According to RPBE//rev-vdW-DF2, the reaction Ru(CH3C(CH)C(CH2)CH3)* → Ru* + CH3C(CH)C(CH2)CH3* on Ru(10-11) (remark: this method puts whole depositions too far uphill) has a reaction energy (each species adsorbed separately) of -0.09 eV.
According to RPBE//rev-vdW-DF2, the surface reaction CH3CHCH2* → CH2CHCH2* + H* on the Ni-terminated δ-Ni2Si(100) surface (axes b < a < c) (remark: not checked against measurements) has a reaction energy (each species adsorbed separately) of 0.34 eV.
According to RPBE//r2SCAN+rVV10, the etch step H(g) → H (on its neighbour Si), with the surface's Si-Si parted (the first reaction of H• near the Ge-Si dimer bond of (*Ge)2(*SiH)GeH) on Si0.5Ge0.5(100)-(2×1), with one H on each dimer atom (1.22 nm² cell) (remark: not checked against measurements; one random arrangement of the alloy) has a reaction energy (from the separated reactants to the product) of -0.92 eV.
According to r2SCAN+rVV10//rev-vdW-DF2, the reaction IrCl* → Ir* + Cl* on Ir(111) precovered with 5.8 I per nm² (1.03 nm² cell) (remark: this method puts whole depositions too far uphill) has a reaction energy (each species adsorbed separately) of -0.33 eV.
According to HSE06-D3(BJ)//r2SCAN+rVV10, the reaction HfCpCl3 → Hf(C5H5)Cl2* + Cl* (with one of the surface's OH pulled off it and onto the Hf in the product's settled form; HfCpCl3 = trichloro(cyclopentadienyl)hafnium) on amorphous Al2O3 with 7.2 OH per nm² (1.11 nm² cell) (remark: not checked against measurements; one patch of a glass that a learned potential made; other bonds change too; the slab has a lower form) has a reaction energy (from the separated reactants to the adsorbed products, with the surface annealed) of -1.62 eV.
At the HSE06-D3(BJ)//r2SCAN+rVV10 level, the etch step (*Si)2(*SiH)GeH + F2(g) → (*Si)2GeHF + *SiHF (F2 breaking the Ge-Si dimer bond; Ge in place of the reacting Si atom) on Si(100)(2×1)-H, one H atop each dimer atom (1.18 nm² slab cell) (remark: not checked against measurements) shows a reaction energy (from the separated reactants to the product) of -6.84 eV and a reaction energy (from the separated reactants to the product, at the best site found) of -6.99 eV.
According to rev-vdW-DF2//r2SCAN+rVV10, the reaction Ru(cymene)(chd·H)* + H2 → Ru(chd·H)(H2)* + cymene (with further changes of bonds) on methylated amorphous SiO2 (a model of SiOCH), with 2.8 Si-CH3 and 1.4 OH per nm², carrying the product of O-H* + Ru(cymene)(chd) → O-Ru(cymene)(chd·H)* (1.45 nm² cell) (remark: not checked against measurements; one patch of a glass that a learned potential made; other bonds change too; the slab may have a lower form) has a reaction energy (from the separated reactants to the adsorbed products) of 0.49 eV, a reaction energy (from the separated reactants to the separated products) of 1.18 eV and a desorption energy of the gaseous product of 0.68 eV.
According to optB88-vdW//r2SCAN+rVV10, the reaction Hf(OtBu)4 → Hf(OtBu)3* + OtBu* (Hf(OtBu)4 = tetrakis(tert-butoxo)hafnium) on non-crystalline Ta2O5 with 4.7 surface OH groups per square nanometer (in-plane cell area 1.27 nm²) (remark: not checked against measurements; one patch of a glass that a learned potential made; the slab has a lower form) has a reaction energy (from the separated reactants to the adsorbed products) of -2.42 eV.
According to optB88-vdW//rev-vdW-DF2, SiH3I* → SiH3* + I* on the Si-terminated NiSi2(111) surface (remark: not checked against measurements) has a reaction energy (each species adsorbed separately) of -0.99 eV.
At the optB88-vdW//rev-vdW-DF2 level, the step in which adsorbed CH3CHC(O)CHCHCHC and adsorbed O react to give adsorbed CH2CHC(O)CHCHCHC and adsorbed OH on Rh(111) (remark: not checked against measurements) shows a reaction energy (each species adsorbed separately) of 0.21 eV.
At the r2SCAN+rVV10//rev-vdW-DF2 level, the reaction Ni(CH2CHCH2)(Cp)* + H* → Ni(CH2CHCH2)* + CpH* on Ni(111) (remark: this method puts whole depositions too far uphill) shows a reaction energy (each species adsorbed separately) of -0.75 eV.
According to rev-vdW-DF2//r2SCAN+rVV10, the reaction RuCpEt(CO)2 → C9H9O2Ru* + H* (by C-H scission; RuCpEt(CO)2 = dicarbonyl(cyclopentadienyl)(ethyl)ruthenium) on clean (110) surface of molybdenum (in-plane cell area 1.12 nm²) (remark: not checked against measurements) has a reaction energy (from the separated reactants to the adsorbed products) of -4.46 eV.